First-principles data

Calculations on Ti6IrC4 in Cmcm with DFT-r2SCAN yield an ω$_p$ of 2.21 eV, a root-mean-square Fermi velocity of 2.91 ×10⁵ m/s, a ρλ of 32.3 ×10⁻¹⁶ Ω m², a plasma frequency along the direction where it is lowest of 1.85 eV, an ω$_p$,max of 2.74 eV and a figure of merit ρλ along the optimal transport axis of 22.3 ×10⁻¹⁶ Ω m².
With DFT-r2SCAN, we obtain for KYN$_4$H$_8$ in C2/c, monoclinic a m$_h$ at 4° to [001] of 3.6 m₀, a hole effective mass m$_h$* at 4° from the (100) normal of 9.1 m₀ and a hole mass along the b-axis of 18 m₀.
Calculations on Sc5Ni2Te2 in Pnma with DFT-r2SCAN yield an average Bader volume per Sc atom of 13.2 Å³, an average Bader volume per Ni atom of 23.7 Å³ and an average Bader volume per Te atom of 37.5 Å³.
Calculations on CsAlVF6 in Imma with r2SCAN+U yield an E$_{form}$ of -3.5 eV per atom.
Calculations on LaCmZr$_2$O$_7$ in Imma, orthorhombic with DFT-r2SCAN yield a magnitude of the Cm spin magnetic moment with spin-orbit coupling of 6.18 μB.
Calculations on GdZn12 in I4/mmm with DFT-r2SCAN yield an average Bader volume per Gd atom of 18.1 Å³ and an average Bader volume per Zn atom of 14.9 Å³.
With r2SCAN+rVV10, we obtain for the 119Sn Mössbauer spectrum of La2SnSb4 in P-4m2 a chemical isomer shift of tin relative to SnO$_2$ or CaSnO$_3$ of 2.80 mm/s, a nuclear quadrupole splitting of Sn of 0.05 mm/s, a Sn-site V$_{zz}$ of -0.59 ×10²¹ V/m² and an asymmetry parameter η of the Sn EFG tensor of 0.00.
Calculations on intermetallic LaPt$_2$In$_2$ in P2$_1$/m, monoclinic with DFT-r2SCAN yield an E$_{form}$ of -0.9 eV per atom.
Calculations on intermetallic Ba$_2$LaIn$_3$ in Cmmm, orthorhombic with DFT-r2SCAN yield an avg. Bader charge (Ba) of 1.12 e, an avg. Bader charge (La) of 1.22 e and an avg. Bader charge (In) of -1.15 e.
Calculations on the radium palladium americium oxide Ra$_2$PdAmO$_6$ in Fm$\bar{3}$m, cubic with DFT-r2SCAN yield an absolute value of the spin moment μ$_S$ at the Pd site (SOC included) of 0.18 μB, an absolute value of the spin moment μ$_S$ at the Am site (SOC included) of 4.24 μB and a total m$_s$ (with SOC) of 4.82 μB per formula unit.
With DFT-r2SCAN, we obtain for K$_3$CaCO$_7$P in P2$_1$/m, monoclinic a distance between the nearest carbon and oxygen atoms of 1.28 angstrom, a distance between the nearest phosphorus and oxygen atoms of 1.54 angstrom, a distance between the nearest calcium and oxygen atoms of 2.26 angstrom and a distance between the nearest potassium and oxygen atoms of 2.68 angstrom.
With r2SCAN+U, we obtain for the magnesium nickel chromium oxide Mg$_6$NiCrO$_8$ in P4/mmm, tetragonal an E$_{form}$ of -2.6 eV per atom.